Formula & Space group & System & Theory & Remark & Enthalpy of formation [eV/atom] \\
\hline
Mg$_{5}$HgO$_{6}$ & P2/m, monoclinic & - & RPBE & doubtful: it includes the strain energy of another functional's geometry & -2.16 \\
NaLiTa$_{2}$O$_{6}$ & R32, rhombohedral & - & GGA-PBE & doubtful: it includes the strain energy of another functional's geometry & -2.66 \\
In$_{3}$GaNAs$_{3}$ & Pmm2, orthorhombic & - & PBEsol+D3 & doubtful: it includes the strain energy of another functional's geometry & -0.07 \\
Mg$_{2}$LiPd$_{3}$In$_{2}$ & P$\bar{4}$m2, tetragonal & - & optB88-vdW & doubtful: it includes the strain energy of another functional's geometry & -0.59 \\
HfTaSe2Te2 & - & sheet & GGA-PBEsol & - & -0.76 \\
BiRuO$_{3}$ & R3c, rhombohedral & - & DFT-LDA & - & -1.41 \\
PdCoOSe & R3m & - & GGA-PBEsol & - & -0.34 \\
Lu$_{2}$Zr$_{2}$O$_{7}$ pyrochlore & - & - & DFT-LDA & doubtful: it includes the strain energy of another functional's geometry & -3.81 \\